{"compound": "hafnium zirconate", "space_group": "No. 65", "system": "uniaxial strain ∥ [100]: +3%", "method": "GW (G₀W₀@LDA)", "computed band gap [eV]": 5.3}
{"compound": "intermetallic Nb3Al5", "space_group": "No. 47", "system": "+0.75% (001) biaxial strain", "method": "PBEsol", "longest distance from Al to its first shell of neighbours [Å]": 3.015, "strain normal to the (001) plane [%]": -0.737}
{"compound": "moly disulfide", "system": "nanosheet, uniaxial strain of +1% in the sheet plane, transverse to the shortest primitive vector", "method": "HSE06", "computed band gap [eV]": 2.1}
{"compound": "lithium tantalum niobium oxide Li2TaNbO6", "space_group": "No. 15", "method": "r²SCAN", "remark": "doubtful: it includes the strain energy of another functional's geometry", "energy relative to the C2 order [meV/atom]": 0.312}
{"compound": "lanthanum gallium bismuth oxide LaGaBi2O6", "space_group": "No. 146", "method": "MACE-MPA-0+D3(BJ) (machine-learned potential)", "remark": "without LO-TO splitting", "highest zone-center phonon [cm⁻¹]": 573}
{"compound": "TiWGe", "space_group": "P-62m", "method": "r²SCAN", "lattice constant a [Å]": 7.028, "lattice constant c [Å]": 3.306, "density [g/cm³]": 10.72, "mean distance to the nearest neighbour [Å]": 2.591, "shortest distance from W to its first shell of neighbours [Å]": 2.495, "longest distance from W to its first shell of neighbours [Å]": 2.612}
{"compound": "tetragonal tin(II) oxide", "system": "-0.8% (001) biaxial strain", "method": "PBE+D3(BJ)", "density of states within about 0.2 eV of the Fermi level [states/eV per atom]": 0.048, "energy relative to the unstrained cell [meV/atom]": 1.433, "mean in-plane stress, positive in tension [GPa]": -1.355}
{"compound": "tantalum tungsten carbide Ta5W2C7", "space_group": "No. 166", "system": "+0.75% (0001) biaxial strain", "method": "PET-OMat-S (machine-learned potential)", "energy relative to the unstrained cell [meV/atom]": 1.875, "mean in-plane stress, positive in tension [GPa]": 3.760}
{"compound": "anti-K2NiF4-type Ca4P2O", "system": "+2.25% (110) biaxial strain", "method": "WC", "hole mass (harmonic mean over directions) [m_e]": 0.412}
{"compound": "intermetallic Mn2FePtCu4", "space_group": "No. 25", "method": "MACE-MPA-0 (machine-learned potential)", "shear modulus (Hill average) [GPa]": 59.53, "Young's modulus (Hill average) [GPa]": 157.2, "Poisson's ratio (Hill average)": 0.320, "longitudinal speed of sound in a polycrystal [km/s]": 4.805, "transverse speed of sound in a polycrystal [km/s]": 2.472, "elastic Debye temperature [K]": 349.6}
{"compound": "intermetallic Ir2Co3", "space_group": "No. 71", "system": "-2.25% (001) biaxial strain, out-of-plane dimension fixed", "method": "PBE", "magnetic moment [μB per atom]": 0.9}
{"compound": "Nb2CuAl", "space_group": "Pmmm", "system": "+2% biaxial strain in the (001) plane", "method": "rev-vdW-DF2", "density of states within about 0.2 eV of the Fermi level [states/eV per atom]": 0.691, "mean Fermi velocity [10⁵ m/s]": 3.708, "mean in-plane stress, positive in tension [GPa]": 4.065}